DFT results

| formula | symmetry | method | result |
|---|---|---|---|
| La2PdPt4Sn3 | P-4m2 | r²SCAN | number of electrons in occupied 5d states per Pt atom 9.0; barycentre of the filled part of the Pt 5d band referenced to the Fermi energy -3.43 eV; number of electrons in occupied 5s states per Sn atom 1.4; barycentre of the filled part of the Sn 5s band referenced to the Fermi energy -8.05 eV; number of electrons in occupied 5p states per Sn atom 2.7; barycentre of the filled part of the Sn 5p band referenced to the Fermi energy -3.49 eV |
| Cs$_{2}$TlMo$_{3}$F$_{12}$ | #12 | r2SCAN+U | average atomic basin volume of cesium from Bader analysis 39.0 Å³; average atomic basin volume of thallium from Bader analysis 28.9 Å³; average atomic basin volume of molybdenum from Bader analysis 12.9 Å³; average atomic basin volume of fluorine from Bader analysis 16.1 Å³ |
| Y5Bi3S | P63/mcm | r2SCAN+rVV10 | number of electrons in occupied 4d states per Y atom 2.2; barycentre of the filled part of the Y 4d band referenced to the Fermi energy -2.41 eV; number of electrons in occupied 6s states per Bi atom 1.6; barycentre of the filled part of the Bi 6s band referenced to the Fermi energy -11.54 eV; number of electrons in occupied 6p states per Bi atom 3.7; barycentre of the filled part of the Bi 6p band referenced to the Fermi energy -3.13 eV |
| cubic perovskite caesium lead fluoride | - | r2SCAN shifted to the HSE06 gap | photon energy at which the direct absorption coefficient reaches 10 μm⁻¹ 4.70 eV; 589 nm absorption coefficient due to k-conserving transitions 0.00 per μm; photovoltaic efficiency limit of a 0.5 μm film from direct optical transitions 0.2 % |
| Sc$_{2}$Te | #71 | r²SCAN | bulk modulus 68 GPa |
| Ni$_{2}$TiSn | #225 | r²SCAN | minimum nickel–tin bond distance d$_{min}$ 2.63 angstrom; minimum nickel–titanium bond distance d$_{min}$ 2.63 angstrom |
| RbAgYCl6 | C2 | r2SCAN+rVV10 | principal EFG component V$_{zz}$ at the Y site -4.34 ×10²¹ V/m²; EFG asymmetry (Y) 0.40 |
| C$_{4}$H$_{4}$ILiO$_{5}$ | #14 | r2SCAN+rVV10 | E$_{hull}$ 177 meV/atom; cohesive energy of the solid 4.71 eV atom⁻¹; ρ 2.44 g cm⁻³; spin-orbit-corrected formation energy per atom -0.874 eV atom⁻¹ |
| La4GeAs2Se | P2/m | r2SCAN+rVV10 | barycentre of the filled part of the Ge 4p band referenced to the Fermi energy -0.85 eV; number of electrons in occupied 4s states per As atom 1.5; barycentre of the filled part of the As 4s band referenced to the Fermi energy -9.94 eV; number of electrons in occupied 4p states per As atom 3.8; barycentre of the filled part of the As 4p band referenced to the Fermi energy -1.99 eV; number of electrons in occupied 4p states per Se atom 4.6 |
| Mn$_{2}$FeIr | #119 | r²SCAN | absorptive part of the interband relative permittivity at 0.5 eV 2.9; absorptive part of the interband relative permittivity at 0.75 eV 27; absorptive part of the interband relative permittivity at 1 eV 34; absorptive part of the interband relative permittivity at 1.25 eV 41; absorptive part of the interband relative permittivity at 1.5 eV 43; absorptive part of the interband relative permittivity at 2 eV 26 |
| beryllium ammonium phosphate (NH$_{4}$BePO$_{4}$) | #33 | r²SCAN | average QTAIM charge of N -1.19 e; average QTAIM charge of H 0.51 e; average QTAIM charge of Be 1.78 e; average QTAIM charge of P 3.91 e; average QTAIM charge of O -1.63 e |
| Ba$_{3}$Al$_{2}$SnGe | #44 | r²SCAN | spectral extent of optical hyperbolicity 0.22 eV; mean interband ε″ (800–2500 nm) 9.6 |
| Sc3RhCu | Cmcm | r²SCAN | Re ε$_{r}$ at 633 nm wavelength -3.5; imaginary dielectric function ε$_{2}$(633 nm) 9.0 |
| RbNa$_{3}$Au$_{2}$Sb$_{2}$ | #6 | r2SCAN+rVV10 | electron effective mass m* 0.22 m0 |
| Sc2Mo2C3 | C2/m | r²SCAN | average QTAIM charge of Sc 1.67 e; average QTAIM charge of Mo 0.93 e; average QTAIM charge of C -1.73 e |
| CuInSn$_{2}$Se$_{5}$ | #36 | r2SCAN+rVV10 | average QTAIM charge of Cu 0.46 e; average QTAIM charge of In 1.12 e; average QTAIM charge of Sn 1.03 e; average QTAIM charge of Se -0.73 e |